DFT results

| Crystal | System | Method | Remark | Lower limit of log10 of the uptake rate on TiSi2(001) over that on SiO2 (150 °C) | Lower limit of log10 of the uptake rate on TiSi2(001) over that on SiO2 (250 °C) | Lower limit of log10 of the uptake rate on TiSi2(001) over that on SiO2 (350 °C) | Upper limit of log10 of the uptake rate on TiSi2(001) over that on SiO2 (150 °C) | Upper limit of log10 of the uptake rate on TiSi2(001) over that on SiO2 (250 °C) | Upper limit of log10 of the uptake rate on TiSi2(001) over that on SiO2 (350 °C) |
|---|---|---|---|---|---|---|---|---|---|
| TiSi2(001) (C54, bare) vs. SiO2 (amorphous, 4.1 OH/nm²) | initial uptake of bis(ethylbenzene)molybdenum with no inhibitor, 10 Pa precursor partial pressure | transition-state theory on r²SCAN+rVV10 (no better than guessing on published processes) | this method missed its lab check on sticking probabilities; first steps on ideal surfaces, not a film's selectivity; one patch of a glass that a learned potential made; the limits are for a further step that takes 1 s or no time; the slab has a lower form; this approach missed its lab check on selectivity; uptake on SiO2 is rough; uptake on TiSi2(001) may be too high | 5.9 | 5.9 | 5.9 | 7.4 | 9.7 | 11.3 |